Simulation summary

DFT (r2SCAN) gives Ti4MnBi2 (I4/mcm, #140) a ρ × λ (worst axis) of 103 ×10⁻¹⁶ Ω m² and a charge-current spin polarization Pj of 93 %. DFT (r2SCAN) gives La3RuPt2 (P4/mmm) a ρ × λ (worst axis) of 20.7 ×10⁻¹⁶ Ω m². DFT (r2SCAN) predicts that Ag5In2O6 (P-31m) has a ρ × λ (worst axis) of 32.5 ×10⁻¹⁶ Ω m². DFT (r2SCAN) predicts that ZrPt12In3 (P4/mmm, #123) has a ρ × λ (worst axis) of 21.1 ×10⁻¹⁶ Ω m². DFT (r2SCAN) gives CaCu6Ge2 (P4/mmm, #123) a ρ × λ (worst axis) of 17.4 ×10⁻¹⁶ Ω m². DFT (r2SCAN) gives CaMgAu6 (Pmm2, #25) a ρ × λ (worst axis) of 14.3 ×10⁻¹⁶ Ω m². DFT (r2SCAN) predicts that MgZrAu (P-62m, #189) has a ρ × λ (worst axis) of 28.6 ×10⁻¹⁶ Ω m². DFT (r2SCAN) predicts that Cu4GaGe (Cmcm, #63) has a ρ × λ (worst axis) of 14.1 ×10⁻¹⁶ Ω m². DFT (r2SCAN) gives Pd9BiSb2 (P4/mmm, #123) a ρ × λ (worst axis) of 12.1 ×10⁻¹⁶ Ω m². DFT (r2SCAN) predicts that FeNi2Al3 (P4/mmm, #123) has a ρ × λ (worst axis) of 26.1 ×10⁻¹⁶ Ω m². DFT (r2SCAN) gives Ba2Ag4Au3In (P-4m2) a ρ × λ (worst axis) of 21.5 ×10⁻¹⁶ Ω m². DFT (r2SCAN) predicts that Eu2TiSbO7 (Ima2, #46) has a ρ × λ (worst axis) of 238 ×10⁻¹⁶ Ω m² and a charge-current spin polarization Pj of 100 %. r²SCAN+rVV10 gives Ba3Au3P2 (Cmcm, #63) a ρ × λ (worst axis) of 220 ×10⁻¹⁶ Ω m². DFT (r2SCAN) gives La2Pd4GaSb3 (P-4m2, #115) a ρ × λ (worst axis) of 27.6 ×10⁻¹⁶ Ω m². DFT (r2SCAN) predicts that ScAgGa (P6_3/mmc, #194) has a ρ × λ (worst axis) of 15.8 ×10⁻¹⁶ Ω m² and a charge-current spin polarization Pj of 3 %. DFT (r2SCAN) predicts that Ti3Co5P4 (Pm) has a ρ × λ (worst axis) of 72.7 ×10⁻¹⁶ Ω m² and a charge-current spin polarization Pj of 26 %.